B3LYP-D4/C-PCM with no outer waters run on [WO3(C2H4NO2)2]2- in aqueous media, distorted octahedral, singlet, ligand bound by 2 amine N and 1 carboxyl O; ligand, in any protonation state: glycinate finished: bond length r(W–O) to the ligand's carboxyl group = 2.186 Å, minimum bond length between W and the ligand's amino N = 2.323 Å, longest W–N_amine bond length = 2.397 Å, shortest W=O bond length = 1.770 Å, d_max(W=O) = 1.779 Å